When Ta4Ni3S16 in C2/m, monoclinic is calculated with r²SCAN+rVV10, the Drude plasma energy ħΩ_p is 0.98 eV, the √⟨v_F²⟩ is 2.11 ×10⁵ m/s, the λ × ρ0 is 128 ×10⁻¹⁶ Ω m², the minimum plasma frequency is 0.31 eV, the maximum plasma frequency is 1.54 eV and the resistivity scaling figure of merit ρλ for the best axis is 59.6 ×10⁻¹⁶ Ω m².

We ran r²SCAN on Sr2Ag4InGe3 in P-4m2, tetragonal and found that its Drude plasma energy ħΩ_p is 4.82 eV, its √⟨v_F²⟩ is 7.05 ×10⁵ m/s, its λ × ρ0 is 15.3 ×10⁻¹⁶ Ω m², its minimum plasma frequency is 3.96 eV, its maximum plasma frequency is 5.20 eV and its resistivity scaling figure of merit ρλ for the best axis is 13.1 ×10⁻¹⁶ Ω m².

We ran r²SCAN on Sr2RhCu3As4 in P-4m2, tetragonal and found that its Drude plasma energy ħΩ_p is 3.69 eV, its √⟨v_F²⟩ is 5.11 ×10⁵ m/s, its λ × ρ0 is 20.8 ×10⁻¹⁶ Ω m², its minimum plasma frequency is 2.20 eV, its maximum plasma frequency is 4.24 eV and its resistivity scaling figure of merit ρλ for the best axis is 16.4 ×10⁻¹⁶ Ω m².

We ran r²SCAN on MgCuGa2 in Cmcm, orthorhombic and found that its Drude plasma energy ħΩ_p is 6.31 eV, its √⟨v_F²⟩ is 11.2 ×10⁵ m/s, its λ × ρ0 is 14.6 ×10⁻¹⁶ Ω m², its minimum plasma frequency is 5.77 eV, its maximum plasma frequency is 7.15 eV and its resistivity scaling figure of merit ρλ for the best axis is 11.5 ×10⁻¹⁶ Ω m².

When NiIr2F9 in P321, trigonal is calculated with r²SCAN+U, the Drude plasma energy ħΩ_p is 0.29 eV, the √⟨v_F²⟩ is 0.48 ×10⁵ m/s, the λ × ρ0 is 315 ×10⁻¹⁶ Ω m², the minimum plasma frequency is 0.26 eV, the maximum plasma frequency is 0.30 eV and the resistivity scaling figure of merit ρλ for the best axis is 299 ×10⁻¹⁶ Ω m².

When CuAu6Ga2 in C2/m, monoclinic is calculated with r²SCAN, the Drude plasma energy ħΩ_p is 7.15 eV, the √⟨v_F²⟩ is 10.6 ×10⁵ m/s, the λ × ρ0 is 10.6 ×10⁻¹⁶ Ω m², the minimum plasma frequency is 6.89 eV, the maximum plasma frequency is 7.41 eV and the resistivity scaling figure of merit ρλ for the best axis is 9.86 ×10⁻¹⁶ Ω m².

We ran r²SCAN on ScMn5Pt6 in Cmmm and found that its Drude plasma energy ħΩ_p is 3.00 eV, its √⟨v_F²⟩ is 4.60 ×10⁵ m/s, its λ × ρ0 is 26.9 ×10⁻¹⁶ Ω m², its minimum plasma frequency is 2.03 eV, its maximum plasma frequency is 4.00 eV and its resistivity scaling figure of merit ρλ for the best axis is 14.3 ×10⁻¹⁶ Ω m².

We ran r²SCAN on Au5Bi in Cmmm, orthorhombic and found that its Drude plasma energy ħΩ_p is 5.95 eV, its √⟨v_F²⟩ is 9.02 ×10⁵ m/s, its λ × ρ0 is 13.3 ×10⁻¹⁶ Ω m², its minimum plasma frequency is 5.44 eV, its maximum plasma frequency is 6.47 eV and its resistivity scaling figure of merit ρλ for the best axis is 11.2 ×10⁻¹⁶ Ω m².